First-principles data

Q: What does PET-OMat-S (machine-learned potential) give for SrCuAg (P$\bar{6}$m2) (remark: without LO-TO splitting)?
A: The highest zone-center phonon is 156 cm⁻¹.

Task: estimate the MACE-MPA-0 (machine-learned potential) result for tetragonal WMoVCrC2 (No. 99) (remark: without LO-TO splitting).
Answer: highest zone-center phonon 699 cm⁻¹

Task: estimate the r²SCAN result for PdSnF6 (R-3) (+1.5% biaxial strain in the (0001) plane, other dimensions held) (remark: without LO-TO splitting).
Answer: highest zone-center phonon 551 cm⁻¹

Q: What does optB88-vdW give for Ag$_2$Zn (I4/mmm) (+2.4% biaxial strain in (100), no Poisson relaxation) (remark: doubtful: the differences between the cells may be largely numerical noise or rounding; without LO-TO splitting)?
A: The highest zone-center phonon is 151 cm⁻¹.

Task: estimate the r²SCAN result for La$_4$Mg$_3$Ga (R$\bar{3}$m) (at 1 GPa) (remark: without LO-TO splitting).
Answer: highest zone-center phonon 212 cm⁻¹

Task: estimate the PET-OMat-S (machine-learned potential) result for CaCo$_2$O$_6$ (P$\bar{3}$1m) (uniaxial strain ∥ [11$\bar{2}$0]: +2.25%) (remark: without LO-TO splitting).
Answer: highest zone-center phonon 628 cm⁻¹

Q: What does r²SCAN give for MgScPtRh (F$\bar{4}$3m) (remark: without LO-TO splitting)?
A: The highest zone-center phonon is 301 cm⁻¹.

Q: What does r²SCAN+D3(BJ) give for CaMnAs (P4/nmm) (remark: doubtful; without LO-TO splitting)?
A: The highest zone-center phonon is 231 cm⁻¹.

Task: estimate the GGA-PBEsol result for B$_2$PSb (P$\bar{4}$m2) (+3.38% shear deformation between [110] and [001]) (remark: without LO-TO splitting).
Answer: highest zone-center phonon 710 cm⁻¹

Q: What does r²SCAN give for CsKS (R$\bar{3}$m) (remark: without LO-TO splitting)?
A: The highest zone-center phonon is 183 cm⁻¹.

Q: What does PET-MAD-S 1.6 (machine-learned potential) give for L12 TaIr3 (Pm-3m) (at 4 GPa) (remark: without LO-TO splitting)?
A: The highest zone-center phonon is 177 cm⁻¹.

Q: What does optB88-vdW give for TiIrRhIn (I-4m2) (remark: without LO-TO splitting)?
A: The highest zone-center phonon is 228 cm⁻¹.